Formula; Case; Method; Work function φ [eV]
Ag5Zr3; (110) film, ~7 Å thick, outermost Ag replaced by Au; MS1; 4.21